Simulation summary

Task: estimate the DFT-PBEsol result for BaYIn2 in P4/mmm (remark: without LO-TO splitting).
Answer: highest Γ-point phonon frequency 127 cm⁻¹

Q: What does MACE-MPA-0 (machine-learned potential) give for BaSrMgPd in R3m (remark: without LO-TO splitting)?
A: The highest Γ-point phonon frequency is 237 cm⁻¹.